The reaction O-H* + AlMe3 → O-AlMe2* + CH4 (AlMe3 = trimethylaluminium) at a full inhibitor layer of bis(dimethylamino)dimethylsilane (bound by SiMe2(NMe2)2 + H* → SiC4H12N* + C2H7N; 2.1 per nm²), less one molecule per cell, on amorphous SiO2 surface with an OH density of 4.1 nm⁻² (1.45 nm² cell, gas at 10 Pa) was studied in transition-state theory on HSE06-D3(BJ)//r²SCAN+rVV10 (remark: not checked against measurements; one patch of a glass that a learned potential made; the reference layer relaxed to a lower form; the slab has a lower form; with estimated vibrations), where its Arrhenius activation energy for reaction from the adsorbed state (250 °C) equals 0.73 eV, its log10 of the forward rate constant from the adsorbed state (s⁻¹) at 250 °C equals 6.1, its log10 of the rate constant of the reverse reaction in s⁻¹ at 250 °C equals -4.0, its Ea,des of the gaseous product at 250 °C (Arrhenius) equals 0.07 eV, its log10 of the desorption rate constant of the gaseous product in s⁻¹ at 250 °C equals 12.2 and its log10 of the reactive sticking coefficient at 250 °C equals -1.0.

Within r²SCAN ΔSCF, a defect pair of F on the O site and Li on the Zn site (F_O–Li_Zn) in B4 ZnO (charge 0, atom: Li with 3 O at 1.92 to 1.93 Å and 1 F at 2.12 Å, part of the defect) (remark: such values missed their lab check, which had only other elements) is found to have a Li 1s BE shift referenced to the lithium-on-zinc defect with charge -1 of 0.90 eV, an initial-state Li 1s binding-energy shift with respect to the Li_Zn defect with charge -1 of 0.81 eV and a final-state component of the Li 1s CLS (vs. Li_Zn with q = -1) of 0.09 eV.

The reaction Mo(CO)6 → Mo(CO)5* + CO* at a full inhibitor layer of butanethiol (bound by BuSH → C4H9S* + ½ H2; 5.9 per nm²), less one molecule per cell, on clean (110) surface of molybdenum (1.54 nm² cell, gas at 10 Pa) was studied in transition-state theory on optB88-vdW//r²SCAN+rVV10 (remark: not checked against measurements; a higher saddle may lie on the way; from a constrained structure, not a true saddle; the inhibitors move aside, over an unknown barrier; with estimated vibrations), where its log10 of the rate constant of the reverse reaction in s⁻¹ at 250 °C equals 11.4 and its log10 of the site-normalised forward rate (s⁻¹) at 250 °C, reverse step neglected equals 4.2.

Within RPBE//rev-vdW-DF2, formation of cyclo[C(C)CCC(CC)CHCH]* and H* from cyclo[C(CC)CCC(CH)CHCH]* on the Ru(10-15) facet (remark: not checked against measurements) is found to have an energy of reaction with all species adsorbed separately of 0.19 eV.

Within ωB97X-D3(BJ), gaseous Ta(OH)⁻ (quartet, anion of: hydroxotantalum) is found to have a harmonic vibrational frequency of mode 1 of 3 (ascending order) of 521 1/cm, a harmonic vibrational frequency of mode 2 of 3 (ascending order) of 577 1/cm and a harmonic vibrational frequency of mode 3 of 3 (ascending order) of 3771 1/cm.

Within PBEsol, TiCu3 (Pmmn) (r2SCAN structure, axes a < c < b) is found to have a G/A (ballistic) across (001) of 0.489 ×10¹⁵ S/m², a G/A (ballistic) across (100) of 0.552 ×10¹⁵ S/m², a G/A (ballistic) across (010) of 0.875 ×10¹⁵ S/m², a G/A (ballistic) across (110) of 0.667 ×10¹⁵ S/m², a G/A (ballistic) across (101) of 0.546 ×10¹⁵ S/m² and a G/A (ballistic) across (011) of 0.682 ×10¹⁵ S/m².

Gd-doped polar orthorhombic HfO2 (Pca2₁) with Gd on 6.25% of cation sites and charge-compensating vacancies on 1.56% of O sites ((111) film at +3% biaxial strain, one quasi-random Hf30Gd2O63 cell, single domain, axis 1 the long one and 3 along the polarization as counted from fluorite) was studied in PBEsol (remark: not checked against measurements; functionals disagree widely), where its piezoelectric coefficient e33 equals -2.17 C/m2.

gaseous VBr2⁺ (triplet, cation of: vanadium dibromide) was studied in PBE0-D3(BJ)//ωB97X-D3(BJ) (remark: the singlet is spin-contaminated, so the true gap is probably about twice this), where its electronic energy of the singlet state with respect to the triplet state equals 0.45 eV.

the gas-phase ion-pair formation e⁻ + CFI2 → CI2⁺ + F⁻ + e⁻ was studied in B2GP-PLYP-D3(BJ)//ωB97X-D3(BJ) (remark: not checked against measurements), where its 0 K thermochemical threshold energy equals 8.93 eV.

Within ωB97X-D3(BJ), the addition OsO4(g) + H2(g) → OsH(O)3(OH)(g) (remark: a species has a lower, rearranged form) is found to have an interatomic distance across the former H–H bond in the product of 2.86 Å, a Mayer bond index of the former H–H bond in the product of 0.00, a product Os-H bond length (bond formed by the reaction) of 1.65 Å, a MBO of the newly formed Os–H bond in the product of 0.82, a product H-O bond length (bond formed by the reaction) of 0.98 Å and a MBO of the newly formed H–O bond in the product of 0.94.

Rh(C2H4)2Cp adsorbed on Rh(111) precovered with 1.9 (Cp) per nm² (1.57 nm² cell) was studied in rev-vdW-DF2, where its shortest adsorbate-to-substrate C–Rh bond distance equals 2.16 Å, its longest rhodium-carbon bond length in the adsorbate equals 2.29 Å and its r_max(C–C), adsorbate-internal bonds equals 1.50 Å.

Within HSE06 ΔSCF on HSE06+D3(BJ) geometries, an Al atom (bonded to 6 O at 1.83 to 1.99 Å; 2.6 Å into the amorphous Al2O3 from the interface) in a stack of a-Al2O3/SnO(001) (remark: atoms' shifts narrowly missed their lab check; one small model of the interface; the frozen core made Al's shifts 12% off in test molecules) is found to have an Al 2p binding energy shift relative to the average inside the amorphous Al2O3 of -0.47 eV.

Ti(HI)(NH)I2 adsorbed on N/Ti-terminated TiN(100) was studied in optB88-vdW//rev-vdW-DF2 (remark: the same calculation in rev-vdW-DF2 missed its lab check; some starts fell apart, so it may be short-lived), where its E_form using solid Ti and HI, NH3 and H2 gases as references equals -5.97 eV.

Within r2SCAN, interstitial O2 in a-InGaZnO with In:Ga:Zn = 2:1:1 (at a site beside a void where it rests at charge 0 as a triplet O2 molecule, with O bonded to no metal, and O bonded to no metal) (remark: a learned potential made the glass; not checked against measurements, and a related check on crystals missed; one site in one model; in a larger cell the conduction band may take its electrons) is found to have a charge-state transition level (2-/0) under the CBM of -0.11 eV and a charge-state transition level (2-/-) under the CBM of -0.38 eV.

Ge substituting for In at an intrinsic stacking fault (ISF) on (111) in indium arsenide InAs (F-43m, no. 216) (charge +1) was studied in r²SCAN (VASP), where its Q_Bader(Ge), site nearest the fault plane equals 0.5 e, its distance from Ge on the site closest to the fault plane to its nearest As neighbor equals 2.491 Å, its Ge off-site displacement (site nearest the fault plane) equals 0.01 Å, its QTAIM charge of Ge at a site remote from the fault equals 0.5 e, its minimum Ge–As distance far from the fault plane equals 2.493 Å and its Ge off-site displacement (far from the fault plane) equals 0.00 Å.

Within r²SCAN+rVV10, a shorted capacitor of polar (Pca21) Hf0.5Zr0.5O2 (111) between Ru(0001) electrodes (6 cation planes thick, ordered alloy, hcp Ru strained to fit the film, abrupt single-domain model, polarization counted from cubic fluorite, with 1/2 O added and 1/2 H added for each outermost cation at its top interface, polarized away from the top interface, planes counted from the interface that the polarization points away from) (remark: not checked against measurements) is found to have an average atoms-in-molecules (AIM) charge per cation in cation layer 1 of 2.65 e, an average atoms-in-molecules (AIM) charge per cation in cation layer 2 of 2.67 e, an average atoms-in-molecules (AIM) charge per cation in cation layer 3 of 2.67 e, an average atoms-in-molecules (AIM) charge per cation in cation layer 4 of 2.67 e, an average atoms-in-molecules (AIM) charge per cation in cation layer 5 of 2.67 e and an average atoms-in-molecules (AIM) charge per cation in cation layer 6 of 2.53 e.

A Cl atom (bonded to Al of the surface) of reacted SiMe3Cl (split into C3H9Si (on Al and N) and Cl (on Al)) on bare AlN(10-10) (coverage 1.08 per nm²) was studied in r²SCAN on r²SCAN+rVV10 geometries (remark: other products may be lower), where its atoms-in-molecules (AIM) charge on Cl in the ground state equals -0.83 e, its final-state Bader charge of Cl, including the core-hole charge equals -0.02 e and its gain in QTAIM electron population of the adsorbate due to the core hole (exaggerates the charge transfer) equals 0.15.

An O atom (bonded to 1 In, 1 Ga and 1 Zn; 3.84 Å from the defect) at interstitial H (charge +1; as a hydroxyl; nearest metals In at 2.5 Å, In at 2.7 Å, In at 2.7 Å, Zn at 2.7 Å and Ga at 2.7 Å) in amorphous InGaZnO4 (cooled at 3 K/ps) was studied in r2SCAN (remark: such values missed their lab check; a learned potential made the glass), where its oxygen-17 quadrupolar coupling C_Q equals 5.30 MHz and its η (EFG) equals 0.09.

The reaction Si-O + H2 → Si-H + H-O of one molecule with one Si-O bond in porous carbon-doped oxide (SiCOH) with a methyl-to-silicon ratio of 2:3 (Si27C18O45H54 supercell) (at one 1.64 Å bond picked for a low transition state and for a low product, with the attacked Si bonded to 3 O and 1 C, and the leaving O to 2 Si at an angle of 128° to the bond, at the transition state) was studied in r²SCAN+rVV10 (remark: the glass is a bond-switching model), where its net Bader charge of the silicon atom under attack equals 3.07 e, its atoms-in-molecules (AIM) net charge of the leaving oxygen equals -1.56 e, its Bader charge of the molecule's attacking hydrogen equals -0.61 e and its atoms-in-molecules (AIM) net charge of the transferred hydrogen equals 0.60 e.

gaseous AlMe2(hfac)⁺ (doublet, cation of: (hexafluoroacetylacetonato)dimethylaluminium) was studied in ωB97X-D3(BJ), where its distance from the Al centre to the nearest ligand C atom equals 1.927 Å, its longest center-to-ligand Al–C distance equals 2.212 Å, its distance between the central Al atom and a coordinating O atom equals 1.788 Å, its angle subtended at Al by two C atoms equals 101 deg, its min ∠C-Al-O equals 104 deg and its largest ∠C–Al–O equals 125 deg.

Within DD-RSH-CAM, Mg on the B site (Mg_B) in cubic BAs (F-43m, no. 216) (remark: may be too deep; this method missed its lab check) is found to have a charge-state transition level (-/0) referenced to the VBM of 0.51 eV and a charge-state transition level (-/0) under the CBM of 1.29 eV.

Within rev-vdW-DF2//r²SCAN+rVV10, the removal of one surface atom as IrCl2(g) on clean Ir(111) surface after uptake of 11.8 Cl atoms/nm² (0.76 nm² cell) (remark: not checked against measurements; a rebuilt layer, which a real surface needn't reach; an upper bound) is found to have a lowest removal energy found among the sites, with any ligands supplied by the surface of 3.24 eV.

the gas-phase reaction MoO2H2 → MoO2H + H was studied in PBE0-D3(BJ), where its interatomic distance from molybdenum to the hydrogen atom of the leaving ligand in the reactant equals 1.718 Å, its total Wiberg-Mayer bond order to the leaving ligand equals 0.77, its relaxed force constant of the cleaved bond, before cleavage equals 214 N/m, its Σq_Bader over the atoms of the leaving ligand, reactant state equals -0.36 e and its De to unrelaxed fragments equals 303 kJ/mol.

Within HSE06, wurtzite AlN alloyed with Mg and Ti at 8.33% and 8.33% of the cation sites, respectively (stress-free, one quasi-random Al40Mg4Ti4N48 cell, single domain) (remark: the same calculation in r2SCAN+rVV10 missed its lab check) is found to have a piezo coefficient d33 of 8.2 pm/V, a piezo coefficient d31 of -3.0 pm/V, a piezo coefficient d15 of -2.3 pm/V and an effective thin-film piezoelectric constant d33,f, clamped in plane, along c of 5.94 pm/V.

Within DD-r²SCAN, Be on Si's site in 4H-SiC (P63mc) (in its lowest form at each charge) (remark: not checked against measurements) is found to have a relaxation volume (charge state -1, electron reservoir at the VBM) of 0.2 Å³, a relaxation volume for q = -1, EF at the CBM of -0.3 Å³, a biaxial strain coefficient of the formation energy ((001) plane, tensile strain positive) in charge state -1, Fermi energy at the valence-band maximum of 35 meV/%, a strain derivative of the defect formation energy for uniaxial stress along [100] (tensile strain positive), charge state -1, EF at the VBM, minimum over defect orientations of 2 meV/% and a formation energy change per unit tensile strain under [100] uniaxial stress, highest value over orientations, q = -1, EF at the valence band maximum of 20 meV/%.

wurtzite Al0.67Sc0.33N with B on 8.33% of the cation sites ((0001) film at +1% biaxial strain, one quasi-random Al28Sc16B4N48 cell, single domain) was studied in r²SCAN+rVV10 (remark: this method missed its lab check), where its clamped-film piezoelectric coefficient d33,f along the film normal equals 14.36 pm/V.

Within PBEsol, interstitial H in a stack of monoclinic HfO2(010) between W(110) electrodes with 5.6 more O per nm² (1.3 Å from the electrode's outer plane at interface 1, 9.4×10¹³ per cm²) (remark: one site in one model) is found to have a Bader electron transfer from the defect to the electrode of -0.43 and a hydrogen Bader charge of -0.46 e.

Within r2SCAN, wurtzite AlN with Zn on 8.33% of the cation sites and O on 8.33% of the anion sites (stress-free, one quasi-random Al44Zn4N44O4 cell, lowest unconstrained path found for polarization reversal in 48 formula units) (remark: not checked against measurements) is found to have a switching barrier Eb of 85.8 meV per formula unit.

substitutional Mo at a top-layer Si site of the Si-terminated NiSi2(111) surface (Mo relaxes off the site) was studied in rev-vdW-DF2 (remark: this method missed its lab check on pure metals), where its Mo-for-Si substitution energy vs. solid molybdenum and silicon equals 0.53 eV and its segregation energy relative to the equivalent site 4.6 Å below the surface (negative if this site is favored) equals -0.30 eV.

Within rev-vdW-DF2, OC(O)CFO* → CFC(O)O* + O* on Cu(111) (remark: this method missed its lab check) is found to have an intrinsic activation energy of the surface step, from the adsorbed reactant of 2.39 eV.

Within transition-state theory with Eckart tunneling on PBE0-D3(BJ)//ωB97X-D3(BJ), the gas-phase silylation ZrF4 + SiH4 → Zr(SiH3)F3 + HF (remark: not checked against measurements) is found to have a base-10 logarithm of the limiting high-pressure rate constant k∞ in cm³ molecule⁻¹ s⁻¹ at 100 °C of -38.4, a base-10 logarithm of the limiting high-pressure rate constant k∞ in cm³ molecule⁻¹ s⁻¹ at 200 °C of -32.8, a base-10 logarithm of the limiting high-pressure rate constant k∞ in cm³ molecule⁻¹ s⁻¹ at 300 °C of -29.1 and a base-10 logarithm of the limiting high-pressure rate constant k∞ in cm³ molecule⁻¹ s⁻¹ at 400 °C of -26.4.

Within r²SCAN + harmonic transition-state theory, a Si dangling bond (backed by three Si, a model of the Pb1 centre) near the interface of Si4O5N2 layer on Si(001) (1.0 Å into the Si from interface 2, total charge -1, reaction: Si-H → bare Si + H in a nearby bond) (remark: one path at one site in one model; a carrier stays in the bands, so the reacting atoms have another charge; only H's modes are counted, with one too many at the saddle; no tunnelling; the same calculation in HSE06 missed its lab check) is found to have a forward H/D kinetic isotope effect at 125 °C of 1.4 and a forward H/D kinetic isotope effect at 400 °C of 1.2.